When the (010) surface of MgIn2Sb (space group Cm) (8.2 Å film) is calculated with GGA-PBEsol, the density of states within about 0.2 eV of the Fermi level is 0.391 states/eV per atom.

We ran r²SCAN on Ir4Pd(100) surface (space group C2/m, no. 12) (slab thickness = 11.9 Å) and found that its density of states within about 0.2 eV of the Fermi level is 1.121 states/eV per atom.

When CaMnZn2(100) surface (space group P4/nmm, no. 129) (slab thickness = 8.1 Å) is calculated with GGA-PBEsol, the density of states within about 0.2 eV of the Fermi level is 0.844 states/eV per atom and the largest spin moment on one atom is 0.005 μB.

We ran AM05 on the (010) surface of NiCuAl (space group Imm2) (8.3 Å film) and found that its density of states within about 0.2 eV of the Fermi level is 0.507 states/eV per atom.

When TiTa2NbC4(11-20) surface (space group R3m, no. 160) (slab thickness = 6.3 Å) is calculated with GGA-PBE, the density of states within about 0.2 eV of the Fermi level is 0.454 states/eV per atom.

We ran GGA-PBE on gamma-molybdenum monocarbide(11-20) surface (slab thickness = 8.7 Å) and found that its density of states within about 0.2 eV of the Fermi level is 0.467 states/eV per atom.

We ran DFT-LDA on Ti4NbN5(001) surface (space group Immm, no. 71) (slab thickness = 7.5 Å) and found that its density of states within about 0.2 eV of the Fermi level is 0.570 states/eV per atom.

We ran GGA-PBE on InAl2(10-10) surface (space group P-3m1, no. 164) (slab thickness = 10.6 Å) and found that its density of states within about 0.2 eV of the Fermi level is 0.430 states/eV per atom.

When the (001) surface of IrTe2 (space group Pa-3) (6.5 Å film) is calculated with vdW-DF-cx, the density of states within about 0.2 eV of the Fermi level is 0.979 states/eV per atom.

We ran SCAN on cubic tantalum monocarbide and found that its density of states within about 0.2 eV of the Fermi level is 0.306 states/eV per atom and its mean Fermi velocity is 9.910 10⁵ m/s.

When TaNb3(110) surface (space group Fm-3m, no. 225) (slab thickness = 4.6 Å) is calculated with GGA-PBE, the density of states within about 0.2 eV of the Fermi level is 1.350 states/eV per atom.

We ran GGA-PBEsol on B2 HfCo (space group Pm-3m, no. 221) (remark: not the ground state) and found that its density of states within about 0.2 eV of the Fermi level is 0.974 states/eV per atom, its mean Fermi velocity is 3.603 10⁵ m/s, its spin polarisation near the Fermi level is -8.73 % and its largest spin moment on one atom is 0.747 μB.

We ran rev-vdW-DF2 on an atomically thin sheet of CdI2-type ferrous iodide (thickness of 2 layers) (remark: not the ground state) and found that its density of states within about 0.2 eV of the Fermi level is 1.105 states/eV per atom, its spin polarisation near the Fermi level is -96.76 % and its largest spin moment on one atom is 3.361 μB.

We ran PBE+D3(BJ) on TaMoSe2S2 (space group Cm) and found that its density of states within about 0.2 eV of the Fermi level is 0.503 states/eV per atom.

When α-ThSi2-type strontium disilicide(110) surface (slab thickness = 4.7 Å) is calculated with GGA-PBEsol, the density of states within about 0.2 eV of the Fermi level is 0.357 states/eV per atom.

When the (111) surface of L12 Fe3Pt (space group Pm-3m) (8.5 Å film) is calculated with GGA-PBEsol, the density of states within about 0.2 eV of the Fermi level is 1.214 states/eV per atom, the spin polarisation near the Fermi level is -59.52 % and the largest spin moment on one atom is 2.779 μB.

We ran r²SCAN+SOC on the (010) surface of VW2N3 (space group Amm2) (4.3 Å film) and found that its density of states within about 0.2 eV of the Fermi level is 0.642 states/eV per atom.

When WMo (space group Imma, no. 74) is calculated with GGA-PBEsol, the density of states within about 0.2 eV of the Fermi level is 0.525 states/eV per atom and the mean Fermi velocity is 7.529 10⁵ m/s.

When VNbS4(010) surface (space group Cmmm, no. 65) (slab thickness = 16.6 Å) is calculated with GGA-PBE, the density of states within about 0.2 eV of the Fermi level is 0.612 states/eV per atom.

We ran GGA-PBE on an atomically thin sheet of NbWSe4 (space group Pmmn, no. 59) (thickness of 2 layers) and found that its density of states within about 0.2 eV of the Fermi level is 0.545 states/eV per atom.

We ran GGA-PBEsol on marcasite iron ditelluride(001) surface (space group Pnnm, no. 58) (slab thickness = 9.6 Å) and found that its density of states within about 0.2 eV of the Fermi level is 0.607 states/eV per atom, its spin polarisation near the Fermi level is -70.71 % and its largest spin moment on one atom is 1.931 μB.

When Au2InGa2(0001) surface (space group P63/mmc, no. 194) (slab thickness = 6.4 Å) is calculated with r²SCAN, the density of states within about 0.2 eV of the Fermi level is 0.333 states/eV per atom.

We ran AM05 on SnGe (space group R-3m, no. 166) (remark: doubtful) and found that its density of states within about 0.2 eV of the Fermi level is 0.047 states/eV per atom.

We ran GGA-PBE on a (10-10) slab of GaAl (thickness ≈ 8 Å, indexed as {211} in the underlying cubic cell) (remark: doubtful) and found that its density of states within about 0.2 eV of the Fermi level is 0.411 states/eV per atom.